Formula; System; Theory; Remark; Thermodynamic transition level ε(+5/+3) relative to the valence band maximum of amorphous In₂O₃ [eV]
C on O's site with added F near the interface of amorphous HfO2 on amorphous In2O3; 6.4 Å into the amorphous In2O3 from interface 1; HSE06; "one site in one model; one charge is only metastable; includes a wider rearrangement of the stack; an unsure charge correction; its depth differs with its charge; this method missed its lab check"; 4.15